SrHOI(11-20) (P63mc), t_film = 8.4 Å / HSE06 / surface energy 0.26 J/m²
Ag2Cu3Al(001) (P2/m), t_film = 13.1 Å / SCAN+rVV10 (remark: doubtful: it includes the strain energy of another functional's geometry) / surface energy 1.43 J/m²
Au2Ga2Sn (P63/mmc), (0001) surface, 6.4 Å film / HISS (remark: doubtful: it includes the strain energy of another functional's geometry) / surface energy 0.85 J/m²
Zr3CAs(110) (Cmcm), t_film = 10.0 Å / PET-OMAD-S (machine-learned potential) / surface energy 2.21 J/m²
MgZn2O3(010) (Cc), t_film = 4.8 Å / r2SCAN / surface energy 1.36 J/m²
lutetium polonide (LuPo) (Fm-3m), (110) slab, t_film = 8.7 Å / r²SCAN+SOC (remark: doubtful: it includes the strain energy of another functional's geometry) / surface energy 0.49 J/m²
LiMgInO3(010) (Imm2), t_film = 6.4 Å / PBEsol / surface energy 0.91 J/m²
PdNi2Al3(101) (P4/mmm), t_film = 11.1 Å / MS0 (remark: doubtful: it includes the strain energy of another functional's geometry) / surface energy 2.23 J/m²
YRhAl4Ge2(11-20) (R-3m), t_film = 4.1 Å / PET-OMAD-S (machine-learned potential) / surface energy 1.29 J/m²
Nb6CN2(10-10) (P-31m), t_film = 13.8 Å / PET-OMat-S (machine-learned potential) / surface energy 2.38 J/m²
CoNi3(100) (Imm2), t_film = 4.9 Å / MEAM (force field) / surface energy 1.98 J/m²
Ta4IrCo(101) (P4/mcc), t_film = 7.8 Å / LDA (remark: doubtful: it includes the strain energy of another functional's geometry) / surface energy 3.27 J/m²
Pd6ZnSi (I4/mmm), (100) surface, 6.1 Å film / rev-vdW-DF2 (remark: doubtful: it includes the strain energy of another functional's geometry) / surface energy 1.57 J/m²
CaScBi2(11-20) (R-3m), t_film = 12.7 Å / N12 (remark: doubtful: it includes the strain energy of another functional's geometry) / surface energy 0.63 J/m²
La2Ni3Si2(001) (C2/m), t_film = 11.9 Å / HSE12 (remark: doubtful: it includes the strain energy of another functional's geometry) / surface energy 1.29 J/m²
ordered K0.5Li0.5CuCl2(001) (I222), t_film = 4.0 Å / r2SCAN / surface energy 0.14 J/m²